Computed values

Q: What does r2SCAN give for the (010) surface of K2CaBr4 in Pbam?
A: The E_surf is 0.2 J/m².

Q: What does r2SCAN+rVV10 give for an orthorhombic SrCaMgP2(011) slab in Cmc2_1?
A: The E_surf is 1.0 J/m².

Q: What does PBEsol give for a hexagonal Ca5Sb3(10-12) slab in P6_3/mcm?
A: The E_surf is 0.6 J/m².

Q: What does r2SCAN give for an orthorhombic Li3AgSe2(101) slab in Ibam?
A: The E_surf is 0.5 J/m².

Task: estimate the r2SCAN result for a rhombohedral MgSn(BO3)2(10-17) slab in R-3.
Answer: E_surf 1.1 J/m²

Q: What does r2SCAN give for the (221) surface of L12 TiCo3 in Pm-3m?
A: The E_surf is 2.6 J/m².

Q: What does r2SCAN give for a spinel CdAl2O4(110) slab in Fd-3m?
A: The E_surf is 1.6 J/m².

Q: What does r2SCAN give for a tetragonal Mn5SiB2(001) slab in I4/mcm?
A: The E_surf is 2.1 J/m².

Q: What does r2SCAN give for an orthorhombic Ho3AlC3(210) slab in Pmma?
A: The E_surf is 1.1 J/m².

Q: What does r2SCAN give for the (10-11) surface of CaPt2Si in P6222?
A: The E_surf is 1.3 J/m².

Q: What does r2SCAN give for the (110) surface plane of blossite (Cu2V2O7)?
A: The E_surf is 0.5 J/m².

Task: estimate the r2SCAN result for a tetragonal CaAg2O4(211) slab in I4_1/a (remark: may be polar).
Answer: E_surf 1.2 J/m²

Task: estimate the r2SCAN result for a tetragonal SrLa2Se4(112) slab in I-42d.
Answer: E_surf 0.6 J/m²

Q: What does r2SCAN+rVV10 give for the (110) surface of orthorhombic MgGeN2 in Pna21 (remark: may be polar)?
A: The E_surf is 2.3 J/m².

Q: What does r2SCAN+D4 give for the (401) surface of P4Se5 in Pna21?
A: The E_surf is 0.1 J/m².

Q: What does r2SCAN give for a trigonal BaMg2P2(20-21) slab in P-3m1?
A: The E_surf is 0.7 J/m².

Task: estimate the r2SCAN result for a rhombohedral PbMgO3(11-26) slab in R-3.
Answer: E_surf 1.2 J/m²

Q: What does r2SCAN give for a monoclinic Zr4Co2In5(100) slab in P2/m?
A: The E_surf is 1.2 J/m².

Task: estimate the r2SCAN result for the (100) surface of Y2SeS2 in Pnma.
Answer: E_surf 0.6 J/m²

Task: estimate the r2SCAN+U result for the (111) surface of MgMo2O4 in Fd-3m.
Answer: E_surf 1.8 J/m²

Q: What does r2SCAN+rVV10 give for a cubic InAs(100) slab in F-43m?
A: The E_surf is 0.9 J/m².
In experiments on InAs (F-43m), the surface energy is 0.43 J/m² (single crystal, (110) face, indentation).

Q: What does r2SCAN give for a trigonal Mg2Au3Ga(10-13) slab in P-3m1?
A: The E_surf is 0.8 J/m².

Q: What does r2SCAN give for a tetragonal ThOs2Ge2(001) slab in I4/mmm?
A: The E_surf is 1.4 J/m².

Task: estimate the r2SCAN result for a tetragonal CuHgTe2(110) slab in I-42d.
Answer: E_surf 0.3 J/m²

Task: estimate the r2SCAN result for the (110) surface of Cr2VO6 in P42/mnm.
Answer: E_surf 0.9 J/m²

Q: What does r2SCAN give for a tetragonal Sc4PdZn3(103) slab in P4/mmm?
A: The E_surf is 1.5 J/m².

Q: What does PBEsol give for an A15 Nb3Ga(100) slab in Pm-3n?
A: The E_surf is 2.3 J/m².

Q: What does r2SCAN give for a triclinic RbHSeO3(10-1) slab in P-1?
A: The E_surf is 0.2 J/m².

Q: What does PBEsol give for a hexagonal PbSc3N2(0001) slab in P6_3/mmc?
A: The E_surf is 1.7 J/m².

Q: What does r2SCAN give for a tetragonal MnRh4Sn6(100) slab in I-42m?
A: The E_surf is 1.1 J/m².

Q: What does r2SCAN give for a monoclinic HfWO4(11-1) slab in C2/m?
A: The E_surf is 1.9 J/m².

Task: estimate the r2SCAN result for a trigonal Sm3Mg2Al(01-11) slab in P-3m1.
Answer: E_surf 1.1 J/m²